Calculated properties

bare Ru(0001), F atom (bonded to 3 Ru of the surface) of the adsorbed product of the step MoF6 → MoF5* + F*, coverage 0.99 per nm² by r2SCAN+rVV10 (remark: the product may have lower forms) => shortest F–Ru bond length to the surface 2.23 Å, largest F(adsorbate)–Ru(surface) bond distance 2.25 Å, z coordinate relative to the highest non-hydrogen atom of the slab without adsorbate 1.6 Å